At the one-shot HSE06 on r²SCAN+rVV10 orbitals and geometries level, a slab model of the orthorhombic Pca21 ZrO2 (111) surface (free-standing, 6 cation layers) (polar axis c, with 1 × (OH⁻ added on the positive face and H⁺ added on the negative face), doped with 1 Al for Zr and 1 interstitial H per 46 Å² cell, dopants in the outermost cation layer at the polarization's negative face) (remark: not checked against measurements; includes a lasting rearrangement of the host) shows an energy of solution of aluminum from corundum and H2O, forming monoclinic ZrO2 of -0.181 eV per Al.

According to LDA on r²SCAN+rVV10 geometries, a free-standing (110)-cut membrane of rutile-structured TiO2 (P42/mnm) comprising 6 cationic layers (2×1 cell with bare faces: 1 Al substituted for Ti, 1 H_i, 38 Å² cell, dopants in the central layers) (remark: not checked against measurements) has a solution energy (taking up corundum and H2O and giving off rutile TiO2) of -0.179 eV per Al and an absolute change on doping in the vacuum-level difference between the two faces of 0.19 eV.